Computed values

At the r2SCAN with half a core hole level, an O atom (neighbours In at 2.08 Å (which has 4 O), In at 2.10 Å (5 O), In at 2.23 Å (5 O), In at 2.56 Å (6 O)) in low-density amorphous structure of InGaZnO₄ at 4.75 grams per cubic centimetre (pristine, quenched model 1, 1 eV broadening, energies calibrated against the measured ZnO peak) (remark: not checked against measurements; a learned potential made the glass) shows a peak absorption cross section at the oxygen K edge (1st peak out of 3) of 1.27 Mb, a maximum cross-section σ_max of O K-edge absorption peak 2 of 3 of 0.65 Mb and an O K-edge XAS peak height (absolute cross section, 3rd of 3 peaks) of 0.73 Mb.